## PbPt₂O₆ (space group P3̄1m, No. 162)
r²SCAN+rVV10 results
ρ: 10.18 g/cm^3
E_coh per atom: 4.33 eV/atom